DFT results

| Formula | Symmetry | Theory | V/N [Å³ per atom] |
|---|---|---|---|
| NaCaTiTaO6 | P21 | r²SCAN | 11.5 |
| Ag₂GeTeSe₂ | Imm2 | r²SCAN | 27.6 |